Calculated properties

Compound & Symmetry & Case & Method & Result \\
\hline
La2Au6Sn & P-3m1 & (10-10) surface & RPBE & RPBE Ead(COOH) -0.50 eV; RPBE Ead(HCOO) -1.51 eV; difference in adsorption energies ΔΔE_ads(COOH − HCOO) at the RPBE level 1.010 eV \\
Ta8BiLa7O8N16 & Fmm2, no. 42 & (131) surface plane & r2SCAN meta-GGA & E_surf 1.5 J m⁻² \\